Calculated properties

| Crystal | Symmetry | Method | Magnetic moment [μB per atom] |
|---|---|---|---|
| Heusler Pd2TiSn | Fm-3m | DFT-r2SCAN | 0.00 |
| GdSiI | P-3m1, trigonal | r2SCAN+rVV10 | 0.00 |